1. product complex of the gas-phase oxygen transfer Mo(CH2CHCHCH2)2 + N2O → MoO(CH2CHCHCH2)2 + N2, spin multiplicity 3: r2SCAN-D4//ωB97X-D3(BJ) (remark: not checked against measurements) 298 K enthalpy referenced to the isolated reactants -279.3 kJ mol⁻¹